DFT results

Mg-In-Ga compound Mg₄InGa₅ (P4/mmm) by r2SCAN meta-GGA -> reflection dip wavelength λ_dip 580 nm, reflectance at the dip 80 %
SrCaF₄ (strontium calcium fluoride) (P4/mmm) by r2SCAN meta-GGA -> modulus of rigidity 38.4 GPa, E 99.5 GPa, Poisson ratio (ν) 0.30, mass density 3.81 g/cm³, K 81.0 GPa, universal anisotropy factor AU 0.22
Zr-Ti-Bi compound Zr₄TiBi (C2/c) by r2SCAN meta-GGA -> Re(ε) at 633 nm -0.34, optical dielectric constant (imaginary part, 633 nm) 24
BaCuBe₂F₈ (barium copper beryllium fluoride) (C2/m) by HSE06 hybrid DFT -> theoretical energy band gap 4.78 eV
Ag₂HfTeO₆ (R3) by r2SCAN meta-GGA -> electron effective mass m* 0.37 mₑ
La-Au-Zn compound La₃Au₂Zn₄ (C2/m) by r2SCAN meta-GGA -> N(EF) including spin-orbit coupling 0.71 per eV per atom
C9H18N4O6 (P1) by r²SCAN+rVV10 -> modulus of rigidity 9.2 GPa, E 24.0 GPa, Poisson ratio (ν) 0.31, mass density 1.50 g/cm³, K 17.8 GPa, universal anisotropy factor AU 1.8
Sc₃In₃ZrSe₈ (scandium indium zirconium selenide) (R3̄m) by r²SCAN+rVV10 -> atomic volume 26.1 Å3/atom
Ag₂RhV₂S₆ (silver rhodium vanadium sulfide) (P1̄) by HSE06 hybrid DFT -> theoretical energy band gap 1.65 eV
Ti-Cu-Sn compound Ti₁₀CuSn₆ (P3̄1m) by r2SCAN meta-GGA -> atomic volume 18.6 Å3/atom
PrPd₂Ge (praseodymium palladium germanide) (Pnma) by r2SCAN meta-GGA -> atomic volume 19.4 Å3/atom
Ca-Ir compound Ca₃Ir (Cmcm) by r²SCAN+rVV10 -> 5d orbital population per Ir atom (occupied states) 8.9, occupied Ir 5d band centre relative to EF -1.90 eV
Sr-La-In compound Sr₂LaIn₃ (Cmmm) by r2SCAN meta-GGA -> mean Bader effective charge QB of Sr 1.28 e, mean Bader effective charge QB of La 1.22 e, mean Bader effective charge QB of In -1.26 e
Ca₆In₂O (calcium indium oxide) (Fm3̄m) by r2SCAN meta-GGA -> optical reflectivity R at 450 nm 51 %, optical reflectivity R at 550 nm 50 %, optical reflectivity R at 633 nm 56 %, optical reflectivity R at 650 nm 57 %
Rb₂AgBr₂Cl₂ (Pmm2) by r²SCAN+rVV10 -> nearest-neighbour Ag–Cl distance 2.46 Å, nearest-neighbour Ag–Br distance 2.56 Å, nearest-neighbour Rb–Cl distance 3.33 Å
TiCo6Si6 (P6/mmm) by r2SCAN meta-GGA -> lightness (L*) 70, CIE 1976 a* coordinate 2, CIE 1976 b* coordinate -1, colour coordinate C* (CIELAB) 3